According to DFT (r2SCAN), RhMg<sub>2</sub>As (P6<sub>3</sub>/mmc, #194) has a crystal density of 5.44 g/cm3, an energy of cohesion of 3.46 eV atom⁻¹ and a D(E<sub>F</sub>) of 0.285 per eV per atom. At the DFT (r2SCAN) level, SnYSrSb<sub>3</sub> (Pm, #6) shows a crystal density of 5.61 g/cm3, a decomposition energy ΔE<sub>d</sub> (compound minus competing phases) of 49 meV per atom, an energy of cohesion of 3.63 eV atom⁻¹ and a D(E<sub>F</sub>) of 0.16 per eV per atom. According to DFT (r2SCAN), MnSi2 (I4/mmm) has a crystal density of 5.29 g/cm3, an energy of cohesion of 4.39 eV atom⁻¹ and a D(E<sub>F</sub>) of 0.174 per eV per atom. In the lab, MnSi2 (tetragonal) shows a density of 5.24 g/cm³. At the DFT (r2SCAN) level, LaPt5Al2 (I4/mmm) shows a crystal density of 14.58 g/cm3, a decomposition energy ΔE<sub>d</sub> (compound minus competing phases) of 56 meV per atom, an energy of cohesion of 5.99 eV atom⁻¹ and a D(E<sub>F</sub>) of 0.27 per eV per atom. According to DFT (r2SCAN), Cu<sub>2</sub>WBa (R-3m, #166) has a crystal density of 7.68 g/cm3, a decomposition energy ΔE<sub>d</sub> (compound minus competing phases) of 381 meV per atom, an energy of cohesion of 4.09 eV atom⁻¹ and a D(E<sub>F</sub>) of 0.67 per eV per atom. At the r2SCAN+U level, GaSc<sub>2</sub>CuO<sub>6</sub> (C2/m, #12) shows a crystal density of 4.92 g/cm3. At the DFT (r2SCAN) level, ScLa<sub>2</sub>N<sub>3</sub> (C2/m, #12) shows a crystal density of 6.30 g/cm3, a decomposition energy ΔE<sub>d</sub> (compound minus competing phases) of 81 meV per atom and an energy of cohesion of 6.04 eV atom⁻¹. According to vdW-DF3-opt2, hexagonal Ge<sub>2</sub>Sb<sub>2</sub>Te<sub>5</sub> has a crystal density of 6.28 g/cm3, a decomposition energy ΔE<sub>d</sub> (compound minus competing phases) of 22 meV per atom and a D(E<sub>F</sub>) of 0.08 per eV per atom. Measurements on it find a density of 6.35 g/cm³ (trigonal, single crystal, X-ray density). According to DFT (r2SCAN), AlZnCo<sub>4</sub>MoHf (P4/mmm, #123) has a crystal density of 9.52 g/cm3, a decomposition energy ΔE<sub>d</sub> (compound minus competing phases) of 18 meV per atom, an energy of cohesion of 4.77 eV atom⁻¹ and a D(E<sub>F</sub>) of 0.25 per eV per atom. At the DFT (r2SCAN) level, CoIrP (Pnma) shows a crystal density of 12.06 g/cm3, an energy of cohesion of 5.41 eV atom⁻¹ and a D(E<sub>F</sub>) of 0.238 per eV per atom. According to r2SCAN+U, FeLi<sub>3</sub>O<sub>4</sub> (P2/c, #13) has a crystal density of 3.57 g/cm3 and a decomposition energy ΔE<sub>d</sub> (compound minus competing phases) of -17 meV per atom. According to r2SCAN+rVV10, BiSn<sub>2</sub>F (P-62c, #190) has a crystal density of 6.54 g/cm3, a decomposition energy ΔE<sub>d</sub> (compound minus competing phases) of 168 meV per atom and an energy of cohesion of 3.34 eV atom⁻¹.